Computed values

| formula | space group | system | experiment | functional | result |
|---|---|---|---|---|---|
| Li2Sr2Ge3 | Cmcm | - | - | r2SCAN+rVV10 | magnetic moment per atom 0.00 μB/atom |
| chalcopyrite-type LiN2P | - | - | - | HSE06+D3 | calculated Eg^dir 5.97 eV; ρ 3.07 g/cc; energy relative to competing phases -227 meV/atom |
| zeta-C3Ta4 | R-3m, No. 166 | - | - | r2SCAN | average volume per atom 12.3 A^3/atom |
| Cu2In2S3Te | C2, No. 5 | - | - | HSE06 | calculated energy gap 1.16 eV |
| HfTaAs | Pnma | - | - | G0W0 from r2SCAN | inelastic lifetime τ of 2 eV electrons in the G0W0 approximation 10.7 fs; inelastic mean free path of electrons at 2 eV from one-shot GW 4.2 nm; inelastic mean free path of electrons at 5 eV from one-shot GW 0.6 nm; G0W0 hole lifetime at 2 eV 11.2 fs; hole λ_inel (2 eV, G₀W₀) 2.2 nm |
| Ge2Te3 | C2/c | - | - | HSEsol | calculated energy gap 1.41 eV |
| Ca3La2O14Sb3 | C2/m, No. 12 | - | - | r2SCAN | formation energy from the elements -2.60 eV atom⁻¹ |
| KLi3O4Pb | P-1, No. 2 | - | - | r2SCAN | bulk modulus 67 GPa |
| Li2Pt | P6/mmm | - | - | r2SCAN | formation energy from the elements -0.56 eV atom⁻¹ |
| Bi5K6Zn | Pmmn, No. 59 | - | - | r2SCAN+rVV10 | magnetic moment per atom 0.00 μB/atom |
| cubic BP | - | temperature: 300 | thermal conductivity = 4.6 W/(cm K) (zincblende) | HSE06 | largest eigenvalue of the κl tensor at 300 K (HSE06 + BTE) 554.73 W/m-K; directionally averaged lattice thermal conductivity κL of the isotopically pure crystal at 300 K from the HSE06 phonon BTE 627.86 W/m-K; 4ph share of the total scattering rate of heat-carrying phonons at 300 K (HSE06 phonon BTE) 2.1 %; Λ50 at 300 K (phonon BTE, HSE06) 700.6 nm; κ_lat (a axis, 300 K, HSE06 BTE) 554.73 W/m-K; κ_lat along the b axis at 300 K from the phonon Boltzmann equation in HSE06 554.73 W/m-K |
| CaGe2Zn | P-3m1, No. 164 | spin-orbit: if heavy | - | r2SCAN with the coupling to phonons | electronic heat capacity coefficient calculated with r2SCAN, after any correction for spin-orbit interaction 3.41 mJ/(mol K²) |
| Ca2LaFe2GaO8 | Pm | - | - | r2SCAN | maximum atomic magnetic moment μ_max 3.81 μB; saturation magnetization 0.00 T; magnetic energy difference ΔE = E_other − EFM (lowest-energy other order) -179 meV per magnetic atom |
| Ge4SSe3 | Pmn21, No. 31 | - | - | the Bethe-Salpeter equation for an X-ray absorption spectrum (on r2SCAN's bands) | S K-edge XANES first-peak cross section (BSE) 0.39 Mb |
| BiInSe3 | R3m, No. 160 | temperature: 300, grain: 20, mass of: Bi, mass: 74.9 | - | Boltzmann equation in r2SCAN+rVV10, with Bi's mass set to 74.9 | average lattice thermal conductivity at 300 K (BTE, r2SCAN) with the atomic mass of one element changed 1.08 W/m-K; lattice thermal conductivity along the most conductive direction at 300 K (BTE, r2SCAN, atomic mass of one element changed) 1.35 W/m-K; smallest principal component of the lattice thermal conductivity tensor at 300 K from the Boltzmann transport equation with r²SCAN and a modified mass for one element 0.54 W/m-K; κL,max/κL,min at 300 K (r²SCAN, BTE, mass of one element modified) 2.49; r2SCAN BTE isotope-pure κph at T = 300 K, averaged over directions, with one element assigned a different mass 1.09 W/m-K; r²SCAN BTE mode-averaged phonon linewidth normalized by frequency at 300 K with mass substitution on one element 4.72 % |
| Al6Cd4O13 | I-43m, No. 217 | - | - | r2SCAN+rVV10 | formation energy from the elements -2.58 eV atom⁻¹ |